rev-vdW-DF2 predicts that the band of the scissor of SiH2 bonded to C and Ge (one mode per cell) at the reacting site after the step SiH3CH3(g) → SiH2CH3* + H* (at two bonded surface atoms (bare Ge and bare Ge)) on otherwise hydrogen-covered germanium (110) face (cell area 1.4 nm²) (remark: not checked against measurements; the product may have lower forms) has an infrared intensity per cell for polarization perpendicular to the surface of 1.0 km/mol.
TASK predicts that Au2Be (I4/mmm) (remark: not checked against measurements) has a G/A (ballistic) across (001) of 0.832 ×10¹⁵ S/m², a G/A (ballistic) across (100) of 0.847 ×10¹⁵ S/m², a G/A (ballistic) across (110) of 0.816 ×10¹⁵ S/m², a G/A (ballistic) across (101) of 0.838 ×10¹⁵ S/m², a G/A (ballistic) across (111) of 0.834 ×10¹⁵ S/m² and an average Sharvin conductance per unit area over all plane orientations of 0.843 ×10¹⁵ S/m².
DFT-HSE06 predicts that wurtzite AlN with Mg on 25% of the cation sites and Ti on 25% of the cation sites (stress-free, one quasi-random Al24Mg12Ti12N48 cell, single domain) (remark: not checked against measurements) has a 33 component of the piezoelectric stress tensor e of 2.01 C/m², a 31 component of the piezoelectric stress tensor e of -0.54 C/m², a 15 component of the piezoelectric stress tensor e of -0.18 C/m² and a thin-film piezoelectric stress constant e31,f (clamped) of -1.70 C/m².
r²SCAN+rVV10 gives the reaction [C4H7O]* + Mo(PhEt)2 → [C4H7O]Mo(PhEt)* + PhEt (Mo(PhEt)2 = bis(ethylbenzene)molybdenum) at a full inhibitor layer of butanal (bound by butanal → C4H7O* + ½ H2; 4.0 per nm²), less one molecule per cell, on bare W(110) (1.48 nm² cell) (remark: not checked against measurements) a ΔE_rxn (separated reactants → separated products) of -1.02 eV.
DFT-r2SCAN predicts that Cl substituting for Si at the metastable form of the coincidence interface of Si-terminated NiSi2(111) with O-terminated α-quartz SiO2(0001) (solute at an Si site, 1.3 Å from the interface plane, 0.88 nm² of interface per solute atom, matching 7:4 surface unit cells, rotated 19.1°, SiO2 at 2.4% and 2.4% strain) (remark: not checked against measurements; an idealized interface, with no sites tried inside the SiO2; the partner has distorted; the clean interface may be only metastable; the solute relaxes over 1 Å off that site) has an energy change on moving the solute from a substitutional site in bulk NiSi2 to the segregation site of -2.00 eV.
r²SCAN+rVV10 gives an inhibitor layer of aniline (bound by aniline → C6H6N* + H*) on adsorbate-free amorphous Al2O3 (supercell area 1.11 nm², surface density 0.9 molecules per nm²) (remark: one patch of a glass that a learned potential made) a slab E_HOMO (vacuum level = 0) of -5.04 eV and a conduction band minimum of the slab relative to vacuum of -2.82 eV.
r²SCAN ΔSCF gives a substitutional Si impurity at the Ga site (SiGa) in InGaZnO4 (P2/m) (Ga and Zn ordered in rows, charge +1, atom: O with 1 Si at 1.64 Å and 2 Zn at 2.04 Å, 1.6 Å from the defect) (remark: such values missed their lab check) an O 1s XPS chemical shift vs. the equivalent site in the defect-free crystal of 0.90 eV, a ΔE_B(O 1s) relative to the perfect-crystal O site average of 0.97 eV, an initial-state O 1s binding-energy shift with respect to the corresponding site in the pristine crystal of 0.48 eV and a core-hole screening component of the oxygen 1s XPS chemical shift vs. the same crystallographic site in the defect-free crystal of 0.42 eV.
DFT-r2SCAN predicts that a substitutional Ta impurity at the Hf site (TaHf) in ordered Hf0.5Zr0.5O2 (Cmmm) has a Ta–O nearest-neighbour bond length for charge 0 of 2.02 angstrom, an off-center distance of the Ta dopant, charge state 0 of 0.00 angstrom, a Ta–O nearest-neighbour bond length for charge -2 of 2.04 angstrom, an off-center distance of the Ta dopant, charge state -2 of 0.32 angstrom, a Ta–O nearest-neighbour bond length for charge -3 of 2.00 angstrom and an off-center distance of the Ta dopant, charge state -3 of 0.38 angstrom.
PBEsol ΔSCF on r²SCAN geometries predicts that the vacancy–vacancy complex (VC–VC) in 4H-SiC (P6_3mc) (4H polytype, charge -2, on the C site with 4 Si at 1.89 Å, atom: Si with 2 C at 2.15 to 2.25 Å and 3 Si at 2.33 to 2.42 Å, 1.0 Å from the defect) (remark: such values missed their lab check; the frozen core may make Si's shifts 10 to 20% too large; less sure, as charge may have moved towards the hole) has a Si 2p XPS chemical shift vs. the equivalent site in the defect-free crystal of -1.84 eV and a ΔE_B(Si 2p) relative to the perfect-crystal Si site average of -1.82 eV.
RPBE-D3//r²SCAN+rVV10 predicts that ClF3/a-Si3N4 (4.3 NH2 nm⁻², 4.3 NH nm⁻²) (associative (non-dissociative) adsorption at 0.86 nm⁻²) (remark: not checked against measurements; one small patch, and a learned potential made the glass; the surface is metastable, as it has a lower form; at best metastable, as a reacted form is lower in r2SCAN+rVV10) has an adsorption energy E_ads (negative = exothermic) of -1.51 eV.
r²SCAN+rVV10 predicts that an unsupported (110) nanosheet comprising 3 cationic layers of m-ZrO2 (P21/c) (adsorbate-free) (remark: not checked against measurements) has a layer-averaged bond length for cation layer 1 (layer 1 at the face with the higher vacuum level) of 2.078 angstrom, a layer-averaged bond length for cation layer 2 (layer 1 at the face with the higher vacuum level) of 2.145 angstrom and a layer-averaged bond length for cation layer 3 (layer 1 at the face with the higher vacuum level) of 2.044 angstrom.
PBEsol ΔSCF on r²SCAN+rVV10 geometries predicts that a Hf atom (in C4H13HfN2; bonded to H and 2 N, and to 2 O of the surface) of the adsorbed product of the step O-Hf(NMe2)3* → O-HfH(NMe2)2* + MeN=CH2 (earlier: Hf(NMe2)4 binds at O-H and loses NMe2 as HNMe2) on HfO2(-111) (monoclinic, hydroxylated, 2.3 terminal OH nm⁻² + 2.3 bridging OH nm⁻²) (coverage = 0.76/nm2) (remark: its lab check passed, but had no case like this; the product may have lower forms; less sure for a transition metal in a compound) has a XPS chemical shift of Hf 4f7/2 from the substrate component of -0.71 eV.
r²SCAN+rVV10 gives a shorted capacitor of polar (Pca21) HfO2 (001) between Rh(111) electrodes (8 cation planes thick, fcc Rh strained to fit the film, abrupt single-domain model, polarization counted from cubic fluorite, planes counted from the interface that the polarization points away from) (remark: not checked against measurements; the electrode is strained by up to 5.8%) an out-of-plane polar cation–anion displacement δ_z in cation plane 2 of 0.31 angstrom, an out-of-plane polar cation–anion displacement δ_z in cation plane 3 of 0.31 angstrom, an out-of-plane polar cation–anion displacement δ_z in cation plane 4 of 0.32 angstrom, an out-of-plane polar cation–anion displacement δ_z in cation plane 5 of 0.32 angstrom, an out-of-plane polar cation–anion displacement δ_z in cation plane 6 of 0.32 angstrom and an out-of-plane polar cation–anion displacement δ_z in cation plane 7 of 0.35 angstrom.
rev-vdW-DF2 gives CH3CH2I on Ni(111) (remark: this method missed its lab check on binding energies) a ΔG_ads (harmonic approximation, 200 °C, 10 Pa) of 0.11 eV, a ΔG_ads (harmonic approximation, 300 °C, 10 Pa) of 0.35 eV and a ΔG_ads (harmonic approximation, 400 °C, 10 Pa) of 0.59 eV.
transition-state theory on optB88-vdW//r²SCAN+rVV10 predicts that the reaction HfCl4 → HfCl3* + Cl* at a full inhibitor layer of methanesulfonic acid (bound by MeSO3H → CH3SO3* + ½ H2; 5.4 per nm²) on clean (111) facet of Cu (A = 1.48 nm², P = 10 Pa) (remark: not checked against measurements; an inhibitor lifts off the surface, over an unknown barrier; from a constrained structure, not a true saddle; includes a rearrangement of the surface; the inhibitors move aside, over an unknown barrier; the reference layer relaxed to a lower form; the top may be a constrained point on the way into the layer; with estimated vibrations) has an Arrhenius parameter E_a for the rate constant from the adsorbed state at 250 °C of 0.51 eV, a log10 of the surface reaction rate constant relative to the adsorbed state, k in s⁻¹, T = 250 °C of 8.5, a decadic logarithm of the reverse reaction rate constant, k in s⁻¹, at 250 °C of -0.6 and a log10 of the reactive sticking coefficient at 250 °C of 0.0.
transition-state theory on r²SCAN+rVV10 (no better than guessing on published processes) predicts that the initial uptake of MoOF4 with no inhibitor on TiN(111) with a monolayer of O occupying the next N sites and an H:O ratio of 1:3 in that layer, versus amorphous SiO2 with 4.1 OH per nm² (precursor partial pressure 10 Pa) (remark: this method missed its lab check on sticking probabilities; first steps on ideal surfaces, not a film's selectivity; one patch of a glass that a learned potential made; the slab has a lower form; this approach missed its lab check on selectivity) has a log10 of the uptake rate ratio, surface-oxidized TiN versus SiO2, 250 °C of 0.0, a log10 of the uptake rate ratio, surface-oxidized TiN versus SiO2, 400 °C of 0.5 and a log10 of the uptake rate ratio, surface-oxidized TiN versus SiO2, 550 °C of 1.1.